Simulation summary

MnAg3Zn4 [#123] by DFT-r2SCAN => nearest neighbours (Mn–Zn) 2.68 Å, nearest neighbours (Ag–Zn) 2.75 Å
MgSnN [C2/m] by r²SCAN+rVV10 => reflectance (450 nm) 47 %, reflectance (550 nm) 54 %, reflectance (633 nm) 54 %, reflectance (650 nm) 55 %
Zn2Ga3Al6 [R-3m] by DFT-r2SCAN => colour CIELAB (L*) 96, colour CIELAB (a*) 1, colour CIELAB (b*) 0.00, colour CIELAB (C*) 1
ScNi2Si2 [#139] by DFT-r2SCAN => colour CIELAB (L*) 70, colour CIELAB (a*) 5, colour CIELAB (b*) 2, colour CIELAB (C*) 5